DFT results

| Formula | Space group | Case | Method | Remark | Vertical PL energy, valence band hole captured by the defect at q = -4 [eV] | Franck-Condon photoionization energy for hole release from charge -3 [eV] |
|---|---|---|---|---|---|---|
| monoclinic HfO2 | P21/c | Re_Hf center, total magnetic moment 0 μB for q = -3 and 1 μB for q = -4, metastable configuration at q = -3 | HISS | one charge is never the lowest (negative U); a lower electronic state was found; the host also self-traps holes; such values missed their lab check | 3.94 | 6.07 |